DFT results

amorphous InGaZnO<sub>4</sub> quenched at 270 K/ps, O atom (bonded to 3 In and 1 Ga; 3.29 Å from the defect) at an O vacancy (charge 0; the missing O was bonded to 2 In and 1 Ga; nearest metals Ga at 1.1 Å, In at 2.0 Å, In at 3.0 Å, Zn at 3.2 Å and In at 3.6 Å)
functional: r²SCAN
remark: not checked against measurements; a learned potential made the glass; includes a lasting rearrangement of the glass; with the core hole its sign may differ
initial-state O 1s core-level binding energy shift relative to the O average in the defect-free film: 0.10 eV
ΔE<sub>B</sub>(O 1s, initial state) with respect to the same site in the defect-free cell: -0.27 eV